formula  symmetry  theory  remark  result  lab value
Ti3NiIr2Zn2Al  Amm2, No. 38  DFT-r2SCAN  -  bulk modulus B0 176 GPa  -
Sr2AlVO5  Ima2, No. 46  r2SCAN+U  -  electron DOS effective mass 2.5 mₑ; effective density of states for electrons at T = 300 K 9.9e+19 cm^-3; ΔE to next CB (same spin) 1.30 eV; hole mass 16 mₑ; density-of-states mass md* for holes 15 mₑ; NV (300 K) 1.5e+21 cm^-3  -
CsTi2Br7  P2_1/m, No. 11  r2SCAN+U+rVV10  -  formation enthalpy -1.60 eV/atom  -
Cs2SrEuSb2  P-4m2, No. 115  r2SCAN+rVV10 shifted to the HSE06 gap  -  static refractive index n(0) 2.32; high-frequency relative permittivity 5.37; optical constant n at 589 nm 2.68; long-wavelength Δn 0.003; birefringence (λ = 589 nm) 0.046; lowest photon energy with direct absorption coefficient α_dir ≥ 1 μm⁻¹ 2.01 eV  -
CaCuMnTe3  P21/m  r2SCAN+rVV10  -  elastic constant C46 -3.4 GPa  -
Sc12FeIn3  Cmmm, No. 65  DFT-r2SCAN  -  per-atom electron population of the occupied Sc(3d) states 1.9; occupied Sc 3d band center relative to the Fermi level -1.09 eV; per-atom electron population of the occupied Fe(3d) states 6.5; occupied Fe 3d band center relative to the Fermi level -2.87 eV; per-atom electron population of the occupied In(5s) states 1.3; occupied In 5s band center relative to the Fermi level -5.88 eV  -
LiLa4Mn3O12  P-1, No. 2  r2SCAN+U  -  formation enthalpy -3.01 eV/atom  -
VWCr2  P4/mmm  DFT-r2SCAN  -  first-neighbor distance r(V–Cr) 2.58 Å; first-neighbor distance r(W–Cr) 2.58 Å  -
Sc3ZnN  R-3c, No. 167  DFT-r2SCAN  metallic, and in good metals electrons carry most of the heat  shear wave velocity 4.25 km s⁻¹; mean sound speed 4.70 km s⁻¹; Debye temperature 547 K; minimum lattice thermal conductivity 1.3 W/mK  -
WP5O15  P21/m  r2SCAN+U+rVV10  -  electron effective mass m* 19.00 mₑ  -
Cu6Zn5Al  Cmmm, No. 65  DFT-r2SCAN  -  L* (CIELAB colour) 75; colour parameter a* 36; CIE b* -2; C*ab 36  -
RbCaZrF7  Cmcm  DFT-r2SCAN  -  electric field gradient (EFG) Vzz at rubidium nuclei -4.48 ×10²¹ V/m²; EFG asymmetry parameter η at the Rb site 0.57; absolute value of the nuclear quadrupole coupling constant of rubidium 14.4 MHz; highest NQR transition frequency for Rb 7.61 MHz; electric field gradient (EFG) Vzz at calcium nuclei -1.56 ×10²¹ V/m²; EFG asymmetry parameter η at the Ca site 0.79  -
Y2C  P63/mmc  DFT-r2SCAN  -  4d-projected local density of states at the Fermi level per eV per yttrium atom 0.52; 2p-projected local density of states at the Fermi level per eV per carbon atom 0.064  -
ScFeB4  Pbam  DFT-r2SCAN  -  mean Bader effective charge QB of Sc 1.69 e; mean Bader effective charge QB of Fe 0.41 e; mean Bader effective charge QB of B -0.53 e  -
CaZr2Pd9  P4/mmm, No. 123  DFT-r2SCAN  -  interband imaginary permittivity ε″ at 0.5 eV 22; interband imaginary permittivity ε″ at 0.75 eV 11; interband imaginary permittivity ε″ at 1 eV 9.4; interband imaginary permittivity ε″ at 1.25 eV 5.7; interband imaginary permittivity ε″ at 1.5 eV 12; interband imaginary permittivity ε″ at 2 eV 38  -
Y6Al3O  Cmc2_1, No. 36  DFT-r2SCAN  -  average Bader volume of Y 21.5 Å³; average Bader volume of Al 37.7 Å³; average Bader volume of O 14.3 Å³  -
orthorhombic Sb2Se3  Pnma  r2SCAN+rVV10  -  electron effective mass along b 0.11 mₑ; electron effective mass along the a axis 0.22 mₑ; electron effective mass along [001] 0.29 mₑ  electron mass = 2.2 m_e
Ca2LaMg2  Cmcm, No. 63  DFT-r2SCAN  -  3d-projected local density of states at the Fermi level per eV per calcium atom 0.63; 5d-projected local density of states at the Fermi level per eV per lanthanum atom 1.31; 4f-projected local density of states at the Fermi level per eV per lanthanum atom 0.12  -
La3TiAl8  R3m  DFT-r2SCAN  -  elastic constant C11 134 GPa; elastic constant C12 46.4 GPa; elastic constant C13 44.4 GPa; elastic constant C33 125 GPa; elastic constant C44 47.3 GPa; elastic constant C14 4.7 GPa  -
SeOF2  P2_1, No. 4  r2SCAN + SOC  -  energy separation of the spin-split valence bands 9 meV; linear-in-k valence-band spin-splitting parameter 0.06 eV Å; conduction-electron spin splitting 100 meV  -
Zr4CoAg  P4/mmm, No. 123  DFT-r2SCAN  -  first-neighbor distance r(Zr–Co) 2.80 Å; first-neighbor distance r(Zr–Ag) 3.03 Å  -
Al(SH)S  Cmc2_1, No. 36  r2SCAN+rVV10  -  electron effective mass along the a axis 0.22 mₑ; electron effective mass along [001] 0.63 mₑ; electron effective mass along b 1.1 mₑ  -
Cs2NaZrCl6  Fm-3m  r2SCAN+rVV10  -  NV (300 K) 6.8e+20 cm^-3  -
CrNi12Zn3  P4/mmm, No. 123  DFT-r2SCAN  -  electric field gradient (EFG) Vzz at chromium nuclei 0.34 ×10²¹ V/m²; EFG asymmetry parameter η at the Cr site 0.00; absolute value of the nuclear quadrupole coupling constant of chromium 1.22 MHz; highest NQR transition frequency for Cr 0.609 MHz  -
Ca6HfS8  Fm-3m, No. 225  DFT-r2SCAN  -  rate of change of the band gap with pressure -41.6 meV/GPa; theoretical hydrostatic deformation potential of the gap (dE_g/dlnV) 2.29 eV; theoretical aV (lowest direct gap) 2.29 eV; inverse volume compressibility 55.1 GPa  -
Mg3ZnPo4  P-43m  r2SCAN+rVV10  -  formation enthalpy -0.60 eV/atom  -
Sc4TeSe  P21/m  DFT-r2SCAN  -  mean Bader effective charge QB of Sc 0.90 e; mean Bader effective charge QB of Te -1.79 e; mean Bader effective charge QB of Se -1.80 e  -
Rh2TeSeBr2  Cm  r2SCAN+rVV10  -  in-plane effective electron mass m*e,∥ 0.39 mₑ; electron DOS effective mass 0.84 mₑ; effective density of states for electrons at T = 300 K 1.9e+19 cm^-3; ΔE to next CB 0.41 eV; hole mass 1.4 mₑ; in-plane effective mass of holes 1.6 mₑ  -
Fe2Pu3N6  I4/mmm, No. 139  DFT-HSE06  -  theoretical band gap 0.00 eV  -
LiPr(CO3)2  C2/c, No. 15  DFT-r2SCAN  -  electron DOS effective mass 2.9 mₑ; effective density of states for electrons at T = 300 K 1.2e+20 cm^-3; ΔE to next CB 0.17 eV; hole mass 4.6 mₑ; density-of-states mass md* for holes 6.3 mₑ; NV (300 K) 4e+20 cm^-3  -
Sr2La4As3N2  I4/mmm, No. 139  r2SCAN+rVV10  -  average Bader volume of Sr 21.7 Å³; average Bader volume of La 22.2 Å³; average Bader volume of As 42.3 Å³; average Bader volume of N 17.5 Å³  -
RbAg2CuBr4  Pmn2_1, No. 31  r2SCAN+rVV10  -  electric field gradient (EFG) Vzz at rubidium nuclei -1.60 ×10²¹ V/m²; EFG asymmetry parameter η at the Rb site 0.73; absolute value of the nuclear quadrupole coupling constant of rubidium 5.17 MHz; highest NQR transition frequency for Rb 2.81 MHz; electric field gradient (EFG) Vzz at silver nuclei 9.29 ×10²¹ V/m²; EFG asymmetry parameter η at the Ag site 0.16  -